Computed values

1. Au3GeSn4Sr2 (C222, no. 21), Pt_Au (5-fold site), substituted fraction x = 1/9: PBEsol substitution energy -0.72 eV
2. Ca3MoO6 (R-3, no. 148): r2SCAN energy of formation -2.98 eV per atom
3. MgAu6In (P-6m2), neutral Au vacancy (site 2 of 2), 24-atom cell, from the pure elements: PBEsol defect formation energy 0.57 eV
4. melilite-type Ba2CuGe2O7(100), thickness t = 8.5 Å: HSE06 calculated band gap 2.37 eV
5. MgY2Ni9 (C2/m), La substituting for Y, 1 in 6: r2SCAN density of states within about 0.4 eV of the Fermi level 0.785 states/eV per atom, spin polarisation near the Fermi level -38.05 %, net spin moment of the cell 6.985 μB, largest spin moment on one atom 0.438 μB
6. Au4In(100) (I4/m, no. 87), thickness t = 9.9 Å: PBEsol surface energy 1.00 J/m²
7. Hf6CN2 (P-31m), neutral C interstitial, 27-atom cell, from the pure elements: PET-OMAD-S (machine-learned potential) defect formation energy -1.54 eV
8. D022 Al3Ta (I4/mmm, no. 139): MS2 density of states within about 0.4 eV of the Fermi level 0.189 states/eV per atom